{"compound": "(001) Y3Ag2Au surface", "space_group": "P4/mmm, no. 123", "system": "Y-terminated, with Au beneath", "method": "r²SCAN", "workfunction [eV]": 3.4}
{"compound": "β-Ga2O3", "system": "O vacancy hopping, doubly positive", "method": "CCSD(T) embedded in RPA+", "remark": "not checked against measurements", "hopping barrier ΔEm for the second-shortest site-to-site jump (2.65 Å) [eV]": 1.77}
{"compound": "Cs2PSe5", "space_group": "P-1", "system": "(100) surface, ending in Se over Cs, from the bulk band edges", "method": "HSE06", "VBM depth below vacuum [eV]": 5.3}
{"compound": "(100) Be2Ge2As3P surface", "space_group": "C2, no. 5", "system": "terminated by half a layer of As, with BeGe beneath, from the bulk band edges", "method": "HSE06", "electron affinity [eV]": 4.2}
{"compound": "m-HfO2", "system": "Mg–Mg defect pair (MgHf–MgHf)", "method": "r²SCAN", "metastable (-3/-2) charge transition level above the VBM [eV]": 1.19}
{"compound": "B2AsP", "space_group": "P-4m2, no. 115", "system": "O-for-P substitution (OP), growth conditions most conducive to defect formation", "method": "r²SCAN with HSE06 band edges", "defect formation energy E^f for a mid-gap Fermi level [eV]": 4.75}
{"compound": "m-ZrO2", "system": "Y–Al defect pair (YZr–AlZr)", "method": "r²SCAN", "lowest energy found at a separation of 4.56 Å relative to the nearest-neighbor pair (charge state -2) [eV]": 0.21}
{"compound": "MgSnAsP", "space_group": "I212121, no. 24", "system": "Mg-on-Sn antisite (MgSn), growth conditions most conducive to defect formation", "method": "r²SCAN+rVV10 with HSE06 band edges", "remark": "further charges may be stable", "defect formation energy at the valence band maximum (q = -1) [eV]": 2.62, "defect formation energy at the valence band maximum (q = -2) [eV]": 3.35}
{"compound": "(0001) SrCa2LaAu4 surface", "space_group": "R-3m, no. 166", "system": "Sr-terminated, with Au beneath", "method": "r²SCAN", "workfunction [eV]": 2.4}
{"compound": "θ-Al2O3", "system": "interstitial Cl diffusion, singly positive", "method": "r²SCAN", "remark": "this method missed its lab check", "migration energy Em parallel to [0 1 0] [eV]": 0.24}
{"compound": "Fe5Ga3", "space_group": "Cmmm", "system": "(010) surface, ending in Ga over 2 Fe", "method": "r²SCAN", "workfunction [eV]": 4.5}
{"compound": "C10H8Hg2N6S4", "space_group": "C2/c", "method": "r²SCAN+rVV10", "area-normalized exfoliation energy [meV/Å²]": 11.2, "energy cost per atom of exfoliating a layer [meV atom⁻¹]": 23, "ionization potential of the 2D sheet [eV]": 6.39}
{"compound": "(001) FeNi3 surface", "space_group": "C2/m, no. 12", "system": "Ni-terminated, with Fe beneath", "method": "r²SCAN", "workfunction [eV]": 4.6}
{"compound": "(010) FeB surface", "space_group": "Cmcm, no. 63", "system": "Fe-terminated, with B beneath", "method": "r²SCAN", "mean of the two principal surface stresses (tension positive) [N/m]": 1.7}
{"compound": "SrSn(PO4)2", "space_group": "C2/c, no. 15", "system": "Sn-on-Sr antisite (SnSr)", "method": "r²SCAN with HSE06 band edges", "remark": "further charges may be stable", "emission bandwidth at 300 K for electron capture by a center of charge +1 [eV]": 0.74}
{"compound": "(-121) Cs(C2HO4)(C2H2O4)·2H2O surface", "space_group": "P-1, no. 2", "system": "O-terminated, with O and H beneath", "method": "r²SCAN+rVV10", "occupied surface-state energy relative to the VBM [eV]": 0.46, "mean of the two principal surface stresses (tension positive) [N/m]": 0.2}
{"compound": "KSrCoH6", "space_group": "F-43m, no. 216", "system": "Ba-for-K substitution (BaK), in equilibrium with the competing phases the host would decompose into", "method": "r²SCAN with HSE06 band edges", "defect formation energy at the valence band maximum (q = +1) [eV]": -3.36, "defect formation energy at the valence band maximum (q = 0) [eV]": 0.81}
{"compound": "wurtzite ZnO", "space_group": "P63mc", "system": "Cu on Zn's site next to In on Zn's site", "method": "r²SCAN", "(0/+1) charge transition level above the VBM [eV]": 1.17}
{"compound": "(010) LiMo3O4(PO4)3 surface", "space_group": "P-1, no. 2", "system": "terminated by 2 O (out of 3 O), with O, O (out of 3 O) and 2 P beneath, from the bulk band edges", "method": "HSE06", "VBM depth below vacuum [eV]": 9.2}
{"compound": "3C-SiC", "space_group": "F-43m", "system": "N on C's site next to a vacancy of Si", "method": "HSE06", "defect magnetic moment μ in the q = +1 state [Bohr magnetons]": 0, "defect magnetic moment μ in the q = 0 state [Bohr magnetons]": 1, "defect magnetic moment μ in the q = -1 state [Bohr magnetons]": 2}
{"compound": "GaAs", "system": "Zn–O defect pair (ZnGa–OAs)", "method": "HSE06", "E_bind ((O_As-Zn_Ga)⁰ from O_As⁺¹ + Zn_Ga⁻¹, > 0 is attractive) [eV]": 0.78}
{"compound": "(100) YHfRu2 surface", "space_group": "P4/mmm, no. 123", "system": "terminated by half a layer of Ru, with YHf beneath", "method": "r²SCAN", "γ_surf [J/m^2]": 2.2}
{"compound": "calcite-type InBO3", "system": "interstitial H (H_i), growth conditions most conducive to defect formation", "method": "r²SCAN with HSE06 band edges", "defect formation energy at the valence band maximum (q = +1) [eV]": -1.63, "defect formation energy at the valence band maximum (q = -1) [eV]": 6.39}
{"compound": "CoTeS", "space_group": "P3m1, no. 156", "method": "r²SCAN+rVV10", "layer strain upon isolation from the bulk [%]": -4.3, "interlayer distance in the bulk crystal [angstrom]": 5.35, "closest atomic contact between neighboring layers [angstrom]": 3.44}